Calculated properties

With a mean-field microkinetic model on r2SCAN+rVV10//rev-vdW-DF2 (worse than guessing on published processes), we obtain for thermal-mode ALD Ru on Ru(10-15) (precursor: Ru(1,3-CHD)(CO)3, co-reactant: H2O) (doses: 10 Pa for 2 s then 100 Pa for 10 s, with 5 s purges, chd: 1,3-cyclohexadiene) (remark: this model missed its lab check; every site acts as a step edge in the model; the precursor already loosens a ligand as it lands; the model has no sink for the precursor's carbon, so any that stays limits growth; no growth of Ru; that may be false, as this functional puts deposition too far uphill) a net GPC (Ru, 100 °C) of 0.014 atoms/nm² and a net GPC (Ru, 200 °C) of 0.045 atoms/nm².